Ziman's formula (on r²SCAN's electron-phonon coupling, with PBEsol's spin-orbit correction) predicts that ordered Hf0.5Zr0.5Os in P4/mmm, No. 123 (spin-orbit: if heavy) has a temperature coefficient of the phonon-limited resistivity at 300 K (r2SCAN, with any spin-orbit correction) of 0.368 % per K.